Computed values

Task: estimate the MACE-MPA-0 (machine-learned potential) result for AlB₂N₃ (I4̄m2) (at 1.5 GPa).
Answer: cell volume per atom 7.3 A^3/atom